At the DFT-HSE06 level, CuO in I4/m, No. 87 shows a maximum absolute site-projected moment within Cu spheres of 0.71 μB and a maximum absolute site-projected moment within O spheres of 0.13 μB. When CuO (C2/c) is measured, the ordered moment is 0.65 μB (for Cu).
According to DFT-HSE06, Ag2NiScF7 in Imm2 has a maximum absolute site-projected moment within Ni spheres of 1.76 μB.
According to DFT-HSE06, AcRhTcO$_6$ in P312, No. 149 has a maximum absolute site-projected moment within Tc spheres of 0.67 μB.
According to DFT-HSE06, Ba$_4$CaMn$_2$O$_9$ in P321, No. 150 has a maximum absolute site-projected moment within Mn spheres of 2.63 μB.
At the DFT-HSE06 level, CsMgNiCl6 in C2 shows a maximum absolute site-projected moment within Ni spheres of 1.06 μB.
At the DFT-HSE06 level, Bi$_{12}$FeO$_{20}$ in I222, No. 23 shows a maximum absolute site-projected moment within Fe spheres of 3.10 μB.
According to DFT-HSE06, Ba3CaMo2O9 in C2 has a maximum absolute site-projected moment within Mo spheres of 0.46 μB.
According to DFT-HSE06, (O$_2$)AuF$_6$ in P-1, No. 2 has a maximum absolute site-projected moment within O spheres of 0.28 μB.
At the DFT-HSE06 level, CuV$_6$O$_{15}$ in P-1, No. 2 shows a maximum absolute site-projected moment within V spheres of 0.67 μB.
At the DFT-HSE06 level, CuInVO$_5$ in P2$_1$/c, No. 14 shows a maximum absolute site-projected moment within Cu spheres of 0.76 μB and a maximum absolute site-projected moment within O spheres of 0.15 μB.
At the DFT-HSE06 level, Na$_3$Y$_2$MnO$_6$ in C2/m, No. 12 shows a maximum absolute site-projected moment within Mn spheres of 3.40 μB.
At the DFT-HSE06 level, CrXeF$_6$ in P2$_1$/c, No. 14 shows a maximum absolute site-projected moment within Cr spheres of 1.57 μB.
According to DFT-HSE06, CaTi$_2$O$_4$ in Cmcm, No. 63 has a maximum absolute site-projected moment within Ti spheres of 0.64 μB.
At the DFT-HSE06 level, Ba$_2$Cu$_3$O$_6$ in P2/m, No. 10 shows a maximum absolute site-projected moment within Cu spheres of 0.70 μB.
According to DFT-HSE06, Na$_2$IrTeO$_6$ in R3, No. 146 has a maximum absolute site-projected moment within Ir spheres of 0.49 μB and a maximum absolute site-projected moment within O spheres of 0.12 μB.
According to DFT-HSE06, MgFeV(P$_2$O$_7$)$_2$ in P1, No. 1 has a maximum absolute site-projected moment within Fe spheres of 4.02 μB, a maximum absolute site-projected moment within V spheres of 1.53 μB and a maximum absolute site-projected moment within O spheres of 0.11 μB.
At the DFT-HSE06 level, MnCr$_2$O$_4$ in Pnma, No. 62 shows a maximum absolute site-projected moment within Mn spheres of 4.30 μB and a maximum absolute site-projected moment within Cr spheres of 2.43 μB.
At the DFT-HSE06 level, FeAu$_2$F$_8$ in P2$_1$/c, No. 14 shows a maximum absolute site-projected moment within Fe spheres of 4.05 μB and a maximum absolute site-projected moment within Au spheres of 0.25 μB.
At the DFT-HSE06 level, CaBiNiO$_5$ in P2$_1$/c, No. 14 shows a maximum absolute site-projected moment within Ni spheres of 2.02 μB and a maximum absolute site-projected moment within O spheres of 0.25 μB.
According to DFT-HSE06, MgCoF$_4$ in I-42m, No. 121 has a maximum absolute site-projected moment within Co spheres of 2.65 μB.
At the DFT-HSE06 level, ZnFeTi(PO4)3 in R3c shows a maximum absolute site-projected moment within Fe spheres of 4.04 μB.
According to DFT-HSE06, Cs$_2$RbNiBr$_6$ in P-3m1, No. 164 has a maximum absolute site-projected moment within Ni spheres of 1.46 μB.
At the DFT-HSE06 level, Rb$_2$FeCl$_2$F$_2$ in C2/m, No. 12 shows a maximum absolute site-projected moment within Fe spheres of 3.33 μB.
At the DFT-HSE06 level, Cs2AgCo3F12 in C2/m shows a maximum absolute site-projected moment within Co spheres of 3.15 μB and a maximum absolute site-projected moment within F spheres of 0.16 μB.
At the DFT-HSE06 level, C14H18Cu2N2O14 in P-1 shows a maximum absolute site-projected moment within Cu spheres of 0.76 μB.
According to DFT-HSE06, BiNiTaO$_6$ in P4$_2$nm, No. 102 has a maximum absolute site-projected moment within Ni spheres of 1.73 μB.
At the DFT-HSE06 level, BaSrFe$_4$O$_8$ in Imm2, No. 44 shows a maximum absolute site-projected moment within Fe spheres of 3.71 μB.
At the DFT-HSE06 level, BaWF$_7$ in P2$_1$/c, No. 14 shows a maximum absolute site-projected moment within W spheres of 0.43 μB.
At the DFT-HSE06 level, Mn$_2$O$_3$F in Imma, No. 74 shows a maximum absolute site-projected moment within Mn spheres of 3.35 μB.
At the DFT-HSE06 level, Cu11Mg4O15 in Pm shows a maximum absolute site-projected moment within Cu spheres of 0.75 μB and a maximum absolute site-projected moment within O spheres of 0.13 μB.
At the DFT-HSE06 level, KTlAgBr$_6$ in C2, No. 5 shows a maximum absolute site-projected moment within Ag spheres of 0.33 μB and a maximum absolute site-projected moment within Br spheres of 0.13 μB.
According to DFT-HSE06, LiBi2MnO6 in R3 has a maximum absolute site-projected moment within Mn spheres of 2.56 μB and a maximum absolute site-projected moment within O spheres of 0.21 μB.